Simulation summary

Formula	Space group	System	Theory	Result
Sn₈Tl₄MgCs₄	Immm	-	HSE06	calculated E_g 1.3 eV
C15 Ni₂Ca	-	-	r2SCAN	shear modulus 44 GPa; Young's modulus E 116 GPa
SnLa₂O₄	P2₁/c	-	r2SCAN+rVV10	cell volume per atom 18 Å^3/atom
Sb₃Te₇	C2	-	r2SCAN+rVV10	density ρ 6.33 g/cm^3; energy relative to competing phases 12 meV atom⁻¹; cohesive energy (E_coh) 2.68 eV atom⁻¹
(100) GeV₂S₄ surface	Fd3̄m	-	r2SCAN	work function φ 4.7 eV
Zn₃Si₅P₆	R3	-	LAK	formation energy from the elements -0.4 eV atom⁻¹
LiMnAs	P4/nmm	(001) surface	r2SCAN+rVV10	E_surf 0.6 J/m²
TcMn₂O₆	P3̄1m	-	r2SCANh	cell volume per atom 10 Å^3/atom
CuSrN	P4₂/mmc	-	r2SCAN	formation energy from the elements -0.5 eV atom⁻¹
(100) BiNbTa₆ surface	Pmm2	-	r2SCAN	E_surf 2.2 J/m²
Nb₂HfO₇	P2₁/c	-	r2SCAN+rVV10	formation energy from the elements -3.2 eV atom⁻¹
Ga₂ZnSiN₄	I4̄2m	-	r2SCAN	cell volume per atom 11 Å^3/atom